Simulation summary

r2SCAN with semicore states run on a-InGaZnO (In:Ga:Zn = 4:2:3), O atom (bonded to 2 In and 2 Zn at 1.99 to 2.30 Å), quenched, defect-free, sample ID 4 (remark: such values missed their lab check; a learned potential made the glass) finished: ¹⁷O NMR quadrupolar coupling parameter C_Q = 3.10 MHz
HSE06 on r2SCAN geometries run on a-InGaZnO4 (cooling rate 3 K/ps), O atom (bonded to 2 Ga and 1 Zn at 1.82 to 1.95 Å), quenched, defect-free, sample ID 7 (remark: such values missed their lab check; a learned potential made the glass) finished: ¹⁷O NMR quadrupolar coupling parameter C_Q = 4.98 MHz
r2SCAN-D4//PBE0-D3(BJ) run on the gas-phase reaction CH3CHCH2 → CH2CH + CH3 (remark: not checked against measurements) finished: ΔH_r(T = 298 K) = 390.2 kJ mol⁻¹
harmonic transition-state theory on rev-vdW-DF2 run on SiH2Cl(a) → SiHCl(a) + H(a) on the (110) face of CsCl-prototype RuSi terminated by both Ru and Si (remark: this method missed its lab check on barriers) finished: log10 of the forward rate constant in s⁻¹ at 200 °C = 8.7, log10 of the forward rate constant in s⁻¹ at 300 °C = 9.6, log10 of the forward rate constant in s⁻¹ at 400 °C = 10.2, log10 of the reverse rate constant in s⁻¹ at 300 °C, per site at unit coverages = 10.7